Calculated properties

According to r2SCAN+rVV10, In₂TeSe₄ (space group I4/m) has a net magnetization of 0.00 Bohr magnetons per atom. At the hybrid DFT (HSE06) level, Pb4Zr3TiO12 (space group P1) shows a net magnetization of 0.00 Bohr magnetons per atom. At the DFT (r2SCAN) level, MgCd2Zn2S5 (space group I-4m2) shows a net magnetization of 0.00 Bohr magnetons per atom. According to r2SCAN+rVV10, K₄MgCl₆ (space group R3̄c) has a net magnetization of 0.00 Bohr magnetons per atom. According to DFT (r2SCAN), Hf₃Te₄ (space group C2/m) has a net magnetization of 0.00 Bohr magnetons per atom. According to r2SCAN+rVV10, Na₂ZrI₆ (space group R3̄) has a net magnetization of 0.00 Bohr magnetons per atom. According to DFT (r2SCAN), Zr₃PbC (space group Cmcm) has a net magnetization of 0.00 Bohr magnetons per atom. According to DFT (r2SCAN), CaPdCd (space group Pnma) has a net magnetization of 0.00 Bohr magnetons per atom. At the r2SCANh level, rock salt CdO shows a net magnetization of 0.00 Bohr magnetons per atom. At the DFT (r2SCAN) level, In₂AsSe (space group P4/mmm) shows a net magnetization of 0.00 Bohr magnetons per atom. According to DFT (r2SCAN), CaPdIn₄ (space group Cmcm) has a net magnetization of 0.00 Bohr magnetons per atom. According to r2SCAN+rVV10, Li₄GaF₇ (space group F4̄3m) has a net magnetization of 0.00 Bohr magnetons per atom. At the r2SCAN+rVV10 level, N₆SO₂ (space group C2/c) shows a net magnetization of 0.00 Bohr magnetons per atom. At the r2SCAN+U level, Mn₁₃Fe₁₁O₃₂ (space group P1̄) shows a net magnetization of 0.09 Bohr magnetons per atom. According to HSE06+D3, MgBeTe₂ (space group I4̄2d) has a net magnetization of 0.00 Bohr magnetons per atom. At the HSEsol level, CsGaP (space group C2/m) shows a net magnetization of 0.00 Bohr magnetons per atom. According to r2SCANh, MnGa₂₆N₂₇ (space group Fm3̄m) (remark: the magnetic order is undecided) has a net magnetization of 0.07 Bohr magnetons per atom. At the hybrid DFT (HSE06) level, MgSn(AsO₄)₂ (space group C2/m) shows a net magnetization of 0.00 Bohr magnetons per atom. According to DFT (r2SCAN), LaPt5Ge3 (space group Cmcm) has a net magnetization of 0.00 Bohr magnetons per atom. According to DFT (r2SCAN), Sr4Zr4O11 (space group Pm) has a net magnetization of 0.00 Bohr magnetons per atom. At the hybrid DFT (HSE06) level, Cu2BeGeS4 (space group I-4) shows a net magnetization of 0.00 Bohr magnetons per atom. According to B3LYP, ordered SiTe₀.₀₆₂₅S₁.₉₃₇₅ (space group C2) has a net magnetization of 0.00 Bohr magnetons per atom. According to r2SCAN+rVV10, Sr₈Mn₁₅CdSb₁₆ (space group Cm) has a net magnetization of 0.12 Bohr magnetons per atom. According to DFT (r2SCAN), double perovskite Ba₂CaMoO₆ has a net magnetization of 0.00 Bohr magnetons per atom. At the HSEsol level, LiAg4Zn7In4Te16 (space group I-4) shows a net magnetization of 0.00 Bohr magnetons per atom. At the r2SCAN+rVV10 level, Zn3SeS2 (space group Cc) shows a net magnetization of 0.00 Bohr magnetons per atom. According to hybrid DFT (HSE06), MgVO3 (space group R-3) has a net magnetization of 0.00 Bohr magnetons per atom. At the DFT (r2SCAN) level, Mn₂Fe₃Co₆Ge (space group Immm) shows a net magnetization of 2.00 Bohr magnetons per atom. At the DFT (r2SCAN) level, TmHfN₂ (space group P4/mmm) (remark: 4f moments left out) shows a net magnetization of 0.00 Bohr magnetons per atom. According to r2SCAN+rVV10, Gd(SH)S (space group P2₁/c) has a net magnetization of 0.00 Bohr magnetons per atom. According to DFT (r2SCAN), LaBN₂ (space group P1̄) has a net magnetization of 0.00 Bohr magnetons per atom. At the DFT (r2SCAN) level, LiTbSe₂ (space group R3̄m) (remark: 4f moments left out) shows a net magnetization of 0.00 Bohr magnetons per atom.